[HSE06 at r2SCAN's lattice] HfO2 [Pca21], Si on Hf's site next to Zr on Hf's site, charge -2, C1 symmetry, atom: the defect's Si, with 3 O as neighbours: ω_E (stiffest axis, all other atoms clamped) = 427 cm^-1
[r2SCAN] α-quartz SiO2 [P3_221, trigonal], F(O)-Va(O), charge 0, C1 symmetry, atom: the defect's F, with 1 Si as neighbours: ω_E (stiffest axis, all other atoms clamped) = 704 cm^-1, second-highest vibrational wavenumber from the single-atom partial Hessian (all other atoms frozen) = 235 cm^-1, single-atom vibrational frequency in the softest direction with all other atoms frozen = 219 cm^-1
[r2SCAN] beta-Ga2O3, Al(Ga)-Ga(i), charge +1, at a 4-fold site of Ga, Cs symmetry, atom: the defect's Al, with 4 O and 1 Ga as neighbours (remark: the structure may be metastable in r2SCAN): ω_E (stiffest axis, all other atoms clamped) = 636 cm^-1, second-highest vibrational wavenumber from the single-atom partial Hessian (all other atoms frozen) = 533 cm^-1, single-atom vibrational frequency in the softest direction with all other atoms frozen = 426 cm^-1
[HSE06 at r2SCAN's lattice] α-Al2O3, P(O), charge -1, C2 symmetry, atom: the defect's P, with 4 Al as neighbours: ω_E (stiffest axis, all other atoms clamped) = 638 cm^-1